Simulation summary

Q: What does DFT-r2SCAN give for indium incorporated on the gallium sublattice (InGa) in orthorhombic Mg$_6$ZnGa (No. 38) (substituted fraction x = 1/8)?
A: The lattice constant a is 4.900 Å, the lattice constant b is 6.329 Å, the lattice constant c is 10.47 Å, the mean distance from the doped site to its 12 nearest neighbours is 3.114 Å and the change in volume per atom is 0.656 %.

Q: What does DFT-r2SCAN give for a neutral palladium-site vacancy (VPd) (12-fold site) in tetragonal HfPd$_5$Zn (No. 123) (simulation box of 28 atoms)?
A: The mean outward shift of the defect site's first shell of neighbours is -0.035 Å and the largest shift of a host atom is 0.056 Å.

Q: What does DFT (LDA) give for monoclinic Sc$_2$FeSiSn (No. 12)?
A: The density of states within about 0.4 eV of the Fermi level is 0.688 states/eV per atom.

Q: What does DFT-HSE06 give for neutral interstitial hydrogen (H$_{i}$) in rhombohedral PtPd$_3$In$_4$ (No. 166) (32-atom simulation cell, with respect to the elemental phases) (remark: doubtful: it includes the strain energy of another functional's geometry)?
A: The formation energy is 0.80 eV.

Task: estimate the DFT-PBEsol result for tetragonal VMo$_4$Ge$_3$ (No. 140) (remark: without LO-TO splitting).
Answer: highest zone-center phonon frequency 351 cm⁻¹

Task: estimate the DFT-HSE06 result for nickel incorporated on the silver sublattice (NiAg) in tetragonal CaAgZnSi$_2$ (No. 119) (substituted fraction x = 1/5).
Answer: density of states within about 0.4 eV of the Fermi level 0.185 states/eV per atom

Task: estimate the AM05 result for a neutral calcium-site vacancy (VCa) in tetragonal CaPd$_2$O$_4$ (No. 88) (simulation box of 28 atoms).
Answer: density of states within about 0.4 eV of the Fermi level 0.809 states/eV per atom

Task: estimate the DFT-HSE06 result for tellurium incorporated on the selenium sublattice (TeSe) in shandite-type Ni$_3$In$_2$Se$_2$ (substituted fraction x = 1/8).
Answer: density of states within about 0.4 eV of the Fermi level 0.321 states/eV per atom

Task: estimate the DFT (LDA) result for monoclinic PdV$_2$S$_2$Se$_4$ (No. 12).
Answer: calculated band gap 0.00 eV

Task: estimate the AM05+SOC result for tetragonal La$_2$PoTe (No. 123).
Answer: density of states within about 0.4 eV of the Fermi level 0.754 states/eV per atom

Q: What does DFT (LDA) give for stannite copper zinc tin sulphide (remark: doubtful)?
A: The calculated widest gap near the Fermi level is 0.227 eV.

Task: estimate the DFT-HSE06 result for a neutral antimony-site vacancy (VSb) in tetragonal ordered AlP$_{0.2}$Sb$_{0.8}$ (No. 82) (simulation box of 40 atoms).
Answer: calculated widest gap near the Fermi level 0.671 eV

Task: estimate the DFT-r2SCAN result for monoclinic VNbO$_4$ (No. 15).
Answer: calculated gap between filled and empty levels 0.236 eV

Q: What does r2SCAN+D3(BJ)-ATM give for cubic Pd$_2$P(111) surface (No. 225) (thickness t = 9.8 Å)?
A: The density of states within about 0.2 eV of the Fermi level is 0.542 states/eV per atom.

Task: estimate the DFT-PBEsol result for rhombohedral CoPt$_3$Ni$_3$ (No. 160).
Answer: density of states within about 0.2 eV of the Fermi level 1.332 states/eV per atom, spin polarisation near the Fermi level -66.28 % and largest spin moment on one atom 1.905 μB

Task: estimate the DFT-HSE06 result for rhombohedral Hf$_2$TiNbN$_4$ (No. 160).
Answer: density of states within about 0.2 eV of the Fermi level 0.304 states/eV per atom

Task: estimate the TASK result for orthorhombic perovskite zinc metagermanate.
Answer: calculated widest gap near the Fermi level 3.483 eV and calculated gap between filled and empty levels 3.483 eV

Task: estimate the DFT-PBEsol result for rhombohedral W$_6$Ag(11$\bar{2}$0) surface (No. 148) (thickness t = 11.9 Å).
Answer: work function 4.73 eV

Q: What does DFT-r2SCAN give for lead incorporated on the aluminum sublattice (PbAl) (11-fold site) in trigonal Pt$_2$Al$_3$ (No. 164) (substituted fraction x = 1/27)?
A: The lattice constant a is 4.237 Å, the lattice constant c is 5.209 Å, the mean distance from the doped site to its 11 nearest neighbours is 2.934 Å and the change in volume per atom is 1.626 %.

Task: estimate the DFT-r2SCAN result for TaMoRuCoRh4 (Amm2).
Answer: formation energy -0.31 eV per atom

Task: estimate the rev-vdW-DF2 result for neutral interstitial hydrogen (H$_{i}$) in orthorhombic HfSnGe$_2$O$_8$ (No. 44) (36-atom simulation cell, with respect to the elemental phases) (remark: doubtful: it includes the strain energy of another functional's geometry).
Answer: formation energy 1.07 eV

Q: What does DFT-PBEsol give for orthorhombic CuAg$_6$Pd$_5$Sn$_4$ (No. 42)?
A: The formation energy is -0.24 eV per atom.

Task: estimate the SevenNet-l3i5+D3(BJ) (machine-learned potential) result for a nanosheet of lizardite (Mg$_3$H$_4$Si$_2$O$_9$) (No. 157) (1 layer thick).
Answer: formation energy -2.24 eV per atom

Task: estimate the DFT-r2SCAN result for a neutral tin-site vacancy (VSn) in tetragonal Nb$_2$Sn (No. 139) (simulation box of 27 atoms).
Answer: mean outward shift of the defect site's first shell of neighbours 0.063 Å and largest shift of a host atom 0.119 Å

Q: What does DFT-PBEsol give for orthorhombic BaIr$_2$Sn$_2$(010) surface (No. 70) (thickness t = 5.8 Å)?
A: The density of states within about 0.2 eV of the Fermi level is 0.708 states/eV per atom.

Q: What does DFT-HSE06 give for a neutral Ge vacancy (site 1 of 2) in a sheet of SnGeSe2 (32-atom cell)?
A: The largest spin moment on one atom is 0.321 μB.

Q: What does PBEsol+DMFT give for L21 TiCu$_2$Al?
A: The largest lasting moment of a d shell in the paramagnet is 0.142 μB and the largest instantaneous moment of a d shell is 1.659 μB.

Task: estimate the DFT-r2SCAN result for orthorhombic SrPb$_4$Se$_5$(010) surface (No. 71) (thickness t = 6.1 Å).
Answer: mean distance to the nearest neighbour 2.843 Å, distance between the film's outermost nuclei 3.167 Å and shortest distance between two atoms 2.790 Å

Q: What does DFT-r2SCAN give for arsenic incorporated on the nitrogen sublattice (AsN) in cubic La$_6$In$_2$N (No. 225) (substituted fraction x = 1/4)?
A: The density of states within about 0.4 eV of the Fermi level is 0.957 states/eV per atom.

Q: What does PET-MAD-S 1.6 (machine-learned potential) give for a neutral yttrium antisite on the silver site (YAg) in B2 YAg (Ag-rich limit, 32-atom supercell)?
A: The formation energy is 2.57 eV.

Q: What does r2SCAN+SOC give for the (110) surface of Heusler ScPd2Al (Fm-3m) (4.5 Å film)?
A: The work function is 3.68 eV.

Q: What does DFT-HSE06 give for lanthanum incorporated on the yttrium sublattice (LaY) in monoclinic Y$_2$Rh$_2$In (No. 12) (substituted fraction x = 1/12)?
A: The substitution energy is 0.32 eV.